DFT (PBE) predicts that tetragonal InGeSbTe4 (I-4m2, tetragonal) (at 6 GPa) has a near-Fermi-level density of states (DOS, window half-width ≈ 0.2 eV) of 0.346 states/eV per atom. DFT (PBE) predicts that monoclinic VNi2Co2Si3 (Pm, monoclinic) has a mass density of 6.564 g/cm³, a nearest-neighbor distance averaged over all atoms of 2.294 Å, a unit cell dimension a of 4.897 Å, a b-axis lattice constant of 3.874 Å, a length of lattice vector c of 4.952 Å and an interaxial angle β in the conventional cell of 94.03 degrees.